First-principles data

Crystal  Space group  Case  Theory  Remark  Result
Os2Al3  I4/mmm  free-standing 0.63 nm diameter [110] nanowire, 10 atoms per repeat, as Al6Os4  PBEsol on rescaled r²SCAN geometries  this method missed its lab check on elements' work functions  work function Φ 4.17 eV
amorphous Ga2O3  -  O atom (bonded to 3 Ga at 1.87 to 1.91 Å) (the lower in coupling of 2 such), defect-free, quenched sample 5  r²SCAN with semicore states  such values missed their lab check; a learned potential made the glass  ¹⁷O QCC (C_Q) 5.55 MHz
bare Co(0001)  -  C atom (bonded to H and 2 C, and to 2 Co of the surface) of intact adsorbed MgCp2, coverage 1.19 per nm²  r²SCAN+rVV10  partly dissociated, with a bond stretched by over 18%; at best metastable, as a reacted form is lower  d_C-H 1.12 Å; minimum C–C bond length 1.44 Å; length of the longest carbon–carbon bond 1.45 Å; minimum adsorbate–substrate bond length d(C–Co) 2.27 Å; longest C–Co bond length to the surface 2.37 Å; height h above the top non-H atom of the adsorbate-free slab 2.0 Å
AlN  P63mc  N vacancy at the perfect screw dislocation in the basal plane, Burgers vector 1/3⟨11-20⟩, line along ⟨11-20⟩, core structure: shuffle set, in the middle of a six-membered ring, one defect per 12.4 Å of line  dielectric-dependent r²SCAN hybrid on r²SCAN geometries  the same calculation in r2SCAN missed its lab check in Si  E_b to the dislocation (q = +1, E_b > 0 attractive) 1.34 eV
am-Al2O3 with a surface OH concentration of 7.2 per nm²  -  C atom (bonded to 3 H and O) of intact adsorbed Hf(MeCp)2Me(OMe), coverage 0.45 per nm²  PBEsol ΔSCF on r²SCAN+rVV10 geometries  its lab check passed, but had no case like this; one small patch, and a learned potential made the glass; the surface is metastable, as it has a lower form; a bond of the surface opens  C 1s binding energy (referenced to the vacuum level of the adsorbate-free surface, calibrated to one measured line) 291.33 eV
RhAl (CsCl prototype), Σ5 (310)[001] symmetric tilt GB, Ge on Al site  -  one solute atom per 0.84 nm²  r2SCAN  not checked against measurements  energy change on moving the solute from a substitutional site in bulk RhAl to the most stable segregation site -0.74 eV
Ru(0001) (clean)  -  band of the Ru-O stretch of O bonded to C and Ru (2 modes per cell) at the reacting site after the step W(CO)6 → W(CO)5* + CO*, 1.0 nm² cell  rev-vdW-DF2  not checked against measurements; the product may have lower forms  integrated IR absorption intensity per cell, polarised along the surface normal 0.3 km/mol
(0001) surface of β-Si3N4 with OH and NH coverages of 6.0 and 6.0 nm⁻²  -  ordered monolayer of the silanetriol C7H10O3Si (O-H* + R-Si(OH)3 → O-Si(OH)2R* + H2O, R = benzyl)  optB88-vdW on rev-vdW-DF2 geometries  this kind of calculation missed its lab check; the silanes aren't cross-linked  surface coverage giving the lowest energy per molecule, out of 2 and 4 2.00 molecules/nm²
amorphous gallium zinc oxide with an atomic Ga:Zn ratio of 2:1  -  O atom (bonded to 2 Ga and 1 Zn; 3.46 Å from the defect) at an O vacancy with one H 2.8 Å away (charge -1; as H on metal; the missing O was bonded to 2 Ga and 1 Zn; the metals nearest to the vacant site are Ga at 1.5 Å, Ga at 1.5 Å, Zn at 2.6 Å, Ga at 3.5 Å and Zn at 3.5 Å)  HSE06 on r²SCAN geometries  such values missed their lab check; a learned potential made the glass; metals trap two of the electrons  ¹⁷O QCC (C_Q) 5.38 MHz
O-site N with added H close to the a-Al2O3/a-InGaZnO4 interface  -  2.7 Å into the amorphous Al2O3 from interface 1  HISS  one site in one model; a metastable level in HSE06; the passivant doesn't stay bonded at the defect; includes a wider rearrangement of the stack; the same calculation in HSE06 missed its lab check  (+3/+2) charge transition level above the a-InGaZnO4 VBM 2.62 eV; (+2/+1) charge transition level above the a-InGaZnO4 VBM 2.28 eV
am-HfO2 with a surface OH concentration of 6.7 per nm²  -  intact adsorbed NH, coverage 0.84 per nm²  r²SCAN on r²SCAN+rVV10 geometries  one small patch, and a learned potential made the glass; a bond of the surface opens  ΔVL on adsorption with respect to the adsorbate-free substrate -0.07 eV
MoP  P-6m2  Fe diffusion by exchange with a vacancy, on Mo's site, paired with a vacancy of Mo  RPBE on r²SCAN geometries  the same calculation in r2SCAN missed its lab check  activation energy of diffusion at a fixed vacancy concentration 3.59 eV
adsorbed Mo monomer on ML 1T-HfSe2  -  -  HSE06//r²SCAN+rVV10  the same calculation in r2SCAN+rVV10 missed its lab check on barriers; assumes that the spin changes freely along the path  lowest-barrier direction's hop activation energy 1.174 eV
tetragonal (P42/nmc) Hf0.5Zr0.5O2 with Ce on 12.5% of the cation sites  -  clamped to the polar phase's (111) plane at -2% biaxial strain, in its own lowest orientation, one quasi-random Hf14Zr14Ce4O64 cell  LDA  the same calculation in r2SCAN+rVV10 missed its lab check; the tetragonal cell is distorted, and is tetragonal only on average  energy above the polar Pca2_1 film -8.1 meV per formula unit
unmodified molybdenum (110)  -  ordered monolayer of the alcohol C4H10O (R-OH → RO* + ½ H2, R = butyl), 4.09 molecules per nm², 2 per cell  rev-vdW-DF2  this kind of calculation missed its lab check  adlayer thickness from the outermost atom of the uncoated surface to that of the adsorbates, disregarding hydrogen 5.5 Å
interstitial O near the Si4O5N2/Si(001) interface  -  1.4 Å into the Si from interface 1, bonded to 2 Si at charge 0  r2SCAN  one site in one model; shallow levels aren't counted; the defect moves or rebonds away from this site  defect charge stable across the Si bandgap 0.00 e
ordered Hf0.5Zr0.5O2  Pc  O-site vacancy neighboring a La atom occupying a Hf lattice site, polar orthorhombic phase, Hf and Zr in alternate (001) planes, charge +2, spin 1/2, on the O site with 2 Hf and 1 Zr at a mean 2.11 Å, about C1 symmetry, nucleus: Hf with 7 O at 2.09 to 2.20 Å, 2.14 Å from the atom with the most spin  PBEsol on HSE06 geometries  the defect's images may have set the spin's place; the isotropic part lacks core polarization  ¹⁷⁷Hf isotropic hyperfine parameter a_iso -14.0 MHz; dipolar ¹⁷⁷Hf hyperfine coupling constant T (A∥ = a_iso + 2T) -0.43 MHz
amorphous InGaZnO_x (In/Ga/Zn molar ratio 3/2/1)  -  In atom (bonded to 4 O and 1 H; to 5 O without the defect; 1.90 Å from the defect) at an O vacancy holding one H (charge +1; as H on metal; the missing O was bonded to 1 In, 1 Ga and 2 Zn; nearest metals In at 2.0 Å, Zn at 2.1 Å, Zn at 2.3 Å, Ga at 2.5 Å and In at 3.6 Å)  HSE06 on r²SCAN geometries  such values missed their lab check, which had only other elements; a learned potential made the glass; includes a lasting rearrangement of the glass  nuclear quadrupole interaction constant C_Q(¹¹⁵In) -113 MHz
B-Nb2O5  C2/c  Ag on Nb's site  HSE06  less sure for a partly filled d or f shell; the host's gap is unsure  charge-state transition level (5+/+) referenced to the VBM 1.24 eV; charge-state transition level (5+/+) under the CBM 2.84 eV; charge-state transition level (+/3−) referenced to the VBM 1.74 eV; charge-state transition level (+/3−) under the CBM 2.34 eV; charge-state transition level (3−/4−) referenced to the VBM 2.56 eV; charge-state transition level (3−/4−) under the CBM 1.53 eV
CaF2  Fm-3m  Ca-site vacancy, net spin 1 μB at charge +1 and 0 μB at charge 0  HISS  such values missed their lab check  Franck–Condon shift d_FC in charge state 0, from the geometry of charge state +1 3.95 eV
amorphous gallium zinc oxide with an atomic Ga:Zn ratio of 5:1  -  O atom (bonded to 2 Ga and 1 Zn at 1.82 to 2.00 Å), defect-free, quenched sample 6  r²SCAN with semicore states  such values missed their lab check; a learned potential made the glass  ¹⁷O QCC (C_Q) 5.78 MHz
R3m InGaZnO4 with B substituted for 6.25% of the Zn atoms (7.7×10²⁰ cm⁻³)  -  crystal with Ga and Zn in separate layers, periodic array of neutral dopants, at the undoped r2SCAN lattice, site symmetry m, no spin-orbit coupling  r2SCAN  not checked against measurements; another form is close in energy, and other methods may prefer it  electron–dopant coupling strength (RMS matrix element × cell volume, Δk = 0.60 Å⁻¹, 1.09 eV from the CB edge) 14 eV Å³
rock-salt MgO  -  Na atom occupying a Mg lattice site neighboring a N atom occupying an O lattice site, charge +1, spin 1/2, about Cs symmetry, nucleus: Mg with 6 O at 2.04 to 2.26 Å, 3.01 Å from the atom with the most spin, mean of 2 alike  r²SCAN on HSE06 geometries  this charge is never the stable one; the isotropic part lacks core polarization  ²⁵Mg Fermi contact term a_iso -1.88 MHz; anisotropic ²⁵Mg hyperfine coupling constant b (A∥ = a + 2b) -0.34 MHz
reaction CH3OH* → CH3* + OH* on Ir(111) precovered with 2.5 Me-amd per nm²  -  1.61 nm² cell, Me-amd: N,N'-dimethylacetamidinate  rev-vdW-DF2  not checked against measurements  reaction energy E_rxn, non-interacting separate adsorbates -0.04 eV